Si: silicon with 2 B added and 3 Si removed, in charge state −2, structure 3eaf40; PBEsol; energy relative to the starting structure: -0.37 eV
Na₂SnCl₆ (sodium hexachlorostannate) (R3, no. 146); r²SCAN+rVV10; mh* along the heaviest direction: 18.26 m_e; vertical energy spacing from the valence band edge to the next band below: 0.17 eV; smallest vertical gap to the next band up among states near the conduction band edge: 3.35 eV; smallest separation ΔE_min to the next band for near-edge hole states: 0.00 eV